Simulation summary

Q: What does SOGGA11 give for RbMgH2F in P4/mmm (uniaxial strain ε = +2.25% along [110])?
A: The low-frequency dielectric constant is 20.9.